Computed values

Task: estimate the evGW0 result for BaCa2Br6 in P-31m.
Answer: computed band gap 7.8 eV

Task: estimate the r2SCAN+rVV10 result for O6 Re1 V1 in Pc, no. 7.
Answer: average volume per atom 12 A^3/atom

Q: What does r2SCAN meta-GGA give for LaB3O6 in Cc?
A: The net magnetic moment μ is 0.0 μB per atom.

Q: What does r2SCAN meta-GGA give for Ac1 P2 Ru2 in I4/mmm, no. 139?
A: The average volume per atom is 19 A^3/atom.

Task: estimate the HSE06 hybrid DFT result for Cu1 Na1 Se2 Sn1 in P3m1, no. 156.
Answer: computed band gap 1.1 eV

Q: What does r2SCAN meta-GGA give for TbRhIn5 in P4/mmm (remark: 4f moments left out)?
A: The net magnetic moment μ is 0.0 μB per atom.

Task: estimate the r2SCAN meta-GGA result for F6 Li1 Ni1 Pd1 in P4₂nm, no. 102.
Answer: ΔHf -2.1 eV atom⁻¹

Task: estimate the r2SCAN meta-GGA result for I2 S1 V2 in Fddd, no. 70.
Answer: mass density 4.76 g/cm^3, decomposition energy ΔEd (compound minus competing phases) 321 meV atom⁻¹ and E_coh per atom 3.69 eV atom⁻¹